{"compound": "gas-phase ligand exchange between Rh(CH2CHCH2)3 and SiH3N(CH3)2 to give Rh(CH2CHCH2)2(N(CH3)2) and SiH3CH2CHCH2", "method": "ωB97M-V//ωB97X-D3(BJ)", "remark": "not checked against measurements", "singlet TS enthalpy at 298 K with respect to the isolated reactants (step 2 of 2) [kJ/mol]": 127.7}
{"compound": "wurtzite Al0.67Sc0.33N with Hf on 6.25% of the cation sites and compensating vacancies on 2.08% of the cation sites", "system": "stress-free, one quasi-random Al28Sc16Hf3N48 cell", "method": "r2SCAN+rVV10", "open-circuit longitudinal sound velocity along the c axis [km s⁻¹]": 7.90}
{"compound": "Ir on Ti's site in amorphous Ti42C17N41", "system": "mean over sites", "method": "PBEsol on r2SCAN geometries", "remark": "not checked against measurements; a learned potential made the glass", "energy of substitution with Ir and Ti chemical potentials taken from the bulk elements [eV]": 4.13}
{"compound": "clean TiN(100) vs. amorphous Si3N4 (4.3 NH2/nm², 4.3 NH/nm²)", "system": "initial uptake of tricarbonyl(trimethylenemethane)ruthenium after the inhibitor benzotriazole (100 Pa; a layer with a one-molecule gap in each cell wherever it stays), P_prec = 10 Pa", "method": "transition-state theory on r2SCAN+rVV10 (no better than guessing on published processes)", "remark": "this method missed its lab check on sticking probabilities; first steps on ideal surfaces, not a film's selectivity; one patch of a glass that a learned potential made; the limits are for a further step that takes 1 s or no time; the slab has a lower form; this approach missed its lab check on selectivity; uptake on Si3N4 is rough; uptake on TiN(100) is rough", "lower end of the estimated range of log10 of the TiN(100) versus Si3N4 uptake-rate ratio at 150 °C": -21.5, "lower end of the estimated range of log10 of the TiN(100) versus Si3N4 uptake-rate ratio at 250 °C": -19.5, "lower end of the estimated range of log10 of the TiN(100) versus Si3N4 uptake-rate ratio at 350 °C": -18.5, "upper end of the estimated range of log10 of the TiN(100)-to-Si3N4 uptake rate ratio at 150 °C": -15.8, "upper end of the estimated range of log10 of the TiN(100)-to-Si3N4 uptake rate ratio at 250 °C": -13.0, "upper end of the estimated range of log10 of the TiN(100)-to-Si3N4 uptake rate ratio at 350 °C": -11.3}